Calculated properties

TiHfSi$_3$Ge in Cm / DFT-r2SCAN / electronic density of states near the Fermi level (within about 0.4 eV) 0.273 states/eV per atom
Fe2TeO6 in P42/mnm / PBE+U (remark: not the ground state) / electronic density of states near the Fermi level (within about 0.4 eV) 0.129 states/eV per atom / near-E$_F$ spin polarization 14.61 % / largest atomic spin magnetic moment 4.155 Bohr magnetons; vs lab value: ordered moment = 4.2 μB (tetragonal, for Fe, neutron diffraction)
MnP-type platinum silicide, neutral missing Si atom, supercell of 32 atoms / DFT-PBEsol / electronic density of states near the Fermi level (within about 0.4 eV) 0.226 states/eV per atom
Hf$_5$Al$_2$C$_3$ (hafnium aluminum carbide) in R$\bar{3}$m, neutral missing Al atom, supercell of 30 atoms / DFT-PBE / electronic density of states near the Fermi level (within about 0.4 eV) 0.384 states/eV per atom
Ge$_2$Si$_3$C$_3$Sn$_2$ in P3m1, neutral Si-on-Ge antisite (3-fold site), supercell of 30 atoms / r2SCAN+rVV10 / electronic density of states near the Fermi level (within about 0.4 eV) 0.076 states/eV per atom
ordered Ta$_{0.5}$Nb$_{0.5}$N in Pmma / DFT (LDA) / electronic density of states near the Fermi level (within about 0.4 eV) 0.185 states/eV per atom
gray tin (tin) / DFT-r2SCAN / electronic density of states near the Fermi level (within about 0.4 eV) 0.055 states/eV per atom / G$_{VRH}$ 25.15 GPa / polycrystalline Young's modulus (Hill) 63.13 GPa / single-crystal elastic constant C11 66.61 GPa / single-crystal elastic constant C12 31.16 GPa / single-crystal elastic constant C44 31.80 GPa; vs lab value: C11 = 69 GPa (cubic, single crystal), C12 = 29.3 GPa (gray tin), C44 = 36.2 GPa (gray tin, 300 K); Sn (I41/amd): shear modulus = 17.2 GPa, Young's modulus = 45 GPa (293 K)
NbWS$_4$ (niobium tungsten sulfide) in P$\bar{6}$m2, substitutional Bi on the Nb site, 1 out of 4 / r2SCAN+rVV10 / electronic density of states near the Fermi level (within about 0.4 eV) 0.192 states/eV per atom
Na$_2$NBr in P$\bar{6}$m2, substitutional O on the N site, 1 out of 8 / DFT-PBEsol / electronic density of states near the Fermi level (within about 0.4 eV) 0.323 states/eV per atom
Ta$_2$NbC$_3$ (tantalum niobium carbide) in P$\bar{3}$m1, substitutional W on the Nb site, 1 out of 4 / r2SCAN+rVV10+SOC / electronic density of states near the Fermi level (within about 0.4 eV) 0.308 states/eV per atom
Si5Ge4Sn in R3m / DFT (LDA) / electronic density of states near the Fermi level (within about 0.4 eV) 0.095 states/eV per atom
Hf$_3$C$_2$N in I4/mmm / optB88-vdW / electronic density of states near the Fermi level (within about 0.4 eV) 0.195 states/eV per atom
HfVSi (hafnium vanadium silicide) in P4/nmm / DFT-r2SCAN / electronic density of states near the Fermi level (within about 0.4 eV) 0.442 states/eV per atom
TaSi3C4 in P3m1, neutral C vacancy (site 1 of 4), 32-atom cell / DFT-PBEsol / electronic density of states near the Fermi level (within about 0.4 eV) 0.211 states/eV per atom
SrCuSb (strontium copper antimonide) in P6$_3$/mmc, substitutional Ge on the Sb site, 1 out of 8 / LAK / electronic density of states near the Fermi level (within about 0.4 eV) 0.122 states/eV per atom
MnFePd$_6$ intermetallic in Fm$\bar{3}$m / DFT-r2SCAN / electronic density of states near the Fermi level (within about 0.4 eV) 0.659 states/eV per atom / near-E$_F$ spin polarization -32.16 % / largest atomic spin magnetic moment 4.181 Bohr magnetons
BaGa$_2$ intermetallic in P4/nmm / DFT-PBE / electronic density of states near the Fermi level (within about 0.4 eV) 0.311 states/eV per atom
hP12-WB2 in P63/mmc, Al substituting for B (site 3 of 3), 12.5% Al / DFT-PBE / electronic density of states near the Fermi level (within about 0.4 eV) 0.408 states/eV per atom
Co2AgPd in P2/m / DFT-PBEsol / electronic density of states near the Fermi level (within about 0.4 eV) 1.201 states/eV per atom / near-E$_F$ spin polarization -76.19 % / largest atomic spin magnetic moment 1.832 Bohr magnetons / mixing enthalpy with respect to R$\bar{3}$m CoAg and R$\bar{3}$m CoPd 18.70 meV atom⁻¹
Hf$_2$CN in P$\bar{1}$ / DFT-PBEsol / electronic density of states near the Fermi level (within about 0.4 eV) 0.220 states/eV per atom
Nb$_2$InScS$_4$Se$_4$ in Cm / optB88-vdW / electronic density of states near the Fermi level (within about 0.4 eV) 0.260 states/eV per atom
molybdenum digermanide (MoGe$_2$) in Pnma / DFT-PBE / electronic density of states near the Fermi level (within about 0.4 eV) 0.143 states/eV per atom
niobium nitride (NbN) in Fm$\bar{3}$m / rSCAN / electronic density of states near the Fermi level (within about 0.4 eV) 0.453 states/eV per atom
Bi2SbSe3 in P-3m1, Pb substituting for Sb, 1 in 4 / MS2 / electronic density of states near the Fermi level (within about 0.4 eV) 0.516 states/eV per atom